Task: estimate the optB88-vdW result for the AgW₃(010) surface [Immm, #71] (6.6 Å film) (remark: doubtful: it includes the strain energy of another functional's geometry).
Answer: surface energy 2.62 J m⁻²

Q: What does DFT (LDA) give for the NaO₂Cl(110) surface [C2/c, #15] (12.9 Å film) (remark: doubtful: it includes the strain energy of another functional's geometry)?
A: The surface energy is 0.22 J m⁻².

Q: What does r2SCAN+D3(BJ) give for the (100) surface of InGa3Al2N6 [C2] (14.4 Å film) (remark: doubtful: it includes the strain energy of another functional's geometry)?
A: The surface energy is 2.38 J m⁻².

Q: What does DFT-HSE06 give for the ZnAu₂MgBa(100) surface [I4̄m2, #119] (8.7 Å film) (remark: doubtful: it includes the strain energy of another functional's geometry)?
A: The surface energy is 0.72 J m⁻².

Task: estimate the rMS-RPBEl result for the PdPtLa₂(112̄0) surface [R3̄m, #166] (4.2 Å film) (remark: doubtful: it includes the strain energy of another functional's geometry).
Answer: surface energy 0.83 J m⁻²

Q: What does MACE-MPA-0 (machine-learned potential) give for the InZnSc(112̄0) surface [P6₃mc, #186] (4.5 Å film)?
A: The surface energy is 0.94 J m⁻².

Q: What does DFT-PBEsol give for the Al₃PdRh₂Zr₃(101̄0) surface [P6̄2m, #189] (12.3 Å film)?
A: The surface energy is 2.24 J m⁻².

Task: estimate the r2SCAN+D3(BJ)+SOC result for the MoV(101) surface [P4/nmm, #129] (10.9 Å film) (remark: doubtful: it includes the strain energy of another functional's geometry).
Answer: surface energy 3.63 J m⁻²

Task: estimate the DFT-HSE06 result for the MnLaSbO₆(112̄0) surface [P312, #149] (7.7 Å film).
Answer: surface energy 1.36 J m⁻²

Q: What does DFT-PBEsol give for the MnBaAs₂O₈(110) surface [C2/m, #12] (8.9 Å film) (remark: not the ground state)?
A: The surface energy is 0.84 J m⁻².

Q: What does DFT-PBEsol give for the Fe₂BaSi₂(101) surface [I4/mmm, #139] (3.8 Å film)?
A: The surface energy is 1.55 J m⁻².

Q: What does PET-OMAD-S (machine-learned potential) give for the Cu₂Ag₅(100) surface [C2/m, #12] (14.2 Å film)?
A: The surface energy is 1.34 J m⁻².

Q: What does DFT-r2SCAN give for the PdAg₂O₂(110) surface [C2/m, #12] (5.6 Å film) (remark: doubtful: the cells may differ in a second way, such as a distortion that only some of them made, so their differences needn't come from the stated change)?
A: The surface energy is 1.33 J m⁻².

Task: estimate the DFT-PBEsol result for the MnTlAsI₆(112̄0) surface [P312, #149] (7.3 Å film).
Answer: surface energy 0.06 J m⁻²

Q: What does PBEsol+D3 give for the ZnHg₄Se₂Te₃(100) surface [Imm2, #44] (8.9 Å film) (remark: doubtful: it includes the strain energy of another functional's geometry)?
A: The surface energy is 0.42 J m⁻².

Q: What does DFT-r2SCAN give for the (110) surface of ScTiIrNi [F-43m] (10.9 Å film)?
A: The surface energy is 1.55 J m⁻².

Q: What does BEEF-vdW give for the Au₃Ni₄(100) surface [I4/mmm, #139] (4.1 Å film) (remark: doubtful: it includes the strain energy of another functional's geometry)?
A: The surface energy is 1.32 J m⁻².

Q: What does N12 give for the Bi₂Ba₅O₂(010) surface [C2/m, #12] (8.3 Å film) (remark: doubtful: it includes the strain energy of another functional's geometry)?
A: The surface energy is 0.37 J m⁻².

Task: estimate the r2SCAN+SOC result for the InPd₂Y₂(100) surface [P4/mbm, #127] (15.3 Å film).
Answer: surface energy 1.41 J m⁻²

Q: What does PET-MAD-S 1.6 (machine-learned potential) give for the Pb₅Se₂Te₃(112̄0) surface [R3̄m, #166] (6.7 Å film)?
A: The surface energy is 0.48 J m⁻².

Q: What does HSE12s give for the (110) surface of CuZn8 [I4/mmm] (11.4 Å film) (remark: doubtful: it includes the strain energy of another functional's geometry)?
A: The surface energy is 0.94 J m⁻².

Q: What does r2SCAN+rVV10 give for the Rh₂LaSbAs(100) surface [P4/nmm, #129] (8.8 Å film) (remark: doubtful: it includes the strain energy of another functional's geometry)?
A: The surface energy is 1.30 J m⁻².

Task: estimate the OFR2 result for the Al₃Ag₂(0001) surface [R3̄m, #166] (10.8 Å film) (remark: doubtful: it includes the strain energy of another functional's geometry).
Answer: surface energy 1.11 J m⁻²

Q: What does DFT-HSE06 give for the Y₆SbTe₃S₂(010) surface [C2/m, #12] (18.5 Å film) (remark: doubtful: it includes the strain energy of another functional's geometry)?
A: The surface energy is 0.94 J m⁻².